First-principles data

## AuCu5 (space group P4/mmm)
DFT-PBEsol results
volume: 12 Å³/atom

## Bi2BaO4 (space group No. 166)
HSE06+D3 results
volume: 21 Å³/atom

## TeSnO4 (space group No. 198)
r2SCAN+rVV10 results
volume: 16 Å³/atom

## Cu2In2SeSTe2 (space group C2)
hybrid DFT (HSE06) results
volume: 27 Å³/atom